{"compound": "amorphous Si3N4 with 4.3 NH2 and 4.3 NH per nm²", "system": "reaction [C5H7O2]* + MoO2Cl2 → Cl* + [C5H7O2]MoO2Cl at a full inhibitor layer of acetylacetone (enol) (bound by Hacac + NH2* → C5H7O2* + NH3; 3.4 per nm²), 1.16 nm² cell", "method": "optB88-vdW//r²SCAN+rVV10", "remark": "not checked against measurements; its edge-sharing tetrahedra may be unusually reactive; one patch of a glass that a learned potential made; the slab has a lower form", "reaction energy with the products still adsorbed, referenced to the separated reactants [eV]": -0.02, "overall reaction energy, separated reactants to separated products [eV]": 0.17}
{"compound": "the reaction CH2CN* → CHCN* + H* on N/Ti-terminated TiN(100)", "method": "rev-vdW-DF2", "remark": "not checked against measurements", "ΔE of reaction with adsorbates at infinite separation [eV]": 1.27}
{"compound": "CH3NH2* → CH3* + NH2* over Ni-terminated δ-Ni2Si (100) (b < a < c)", "method": "optB88-vdW//rev-vdW-DF2", "remark": "not checked against measurements", "ΔE of reaction with adsorbates at infinite separation [eV]": -0.08}
{"compound": "elementary step CH3C(CH2)N* + * → CH3CN* + CH2* on Si-terminated CoSi2(111)", "method": "rev-vdW-DF2", "remark": "not checked against measurements", "ΔE of reaction with adsorbates at infinite separation [eV]": 0.79}